According to DD-r2SCAN, a Si vacancy in silicon (Si) (total magnetic moment 1 μB for q = +1 and 0 μB for q = 0) (remark: the spin is unsure; a lower electronic state was found; may be wrong, to judge by measurements; from an extrapolated curve; such values missed their lab check) has an E_rel (q = +1, from the q = 0 geometry) of 0.34 eV and a Huang–Rhys factor in charge state +1, starting from the geometry of charge state 0 of 23.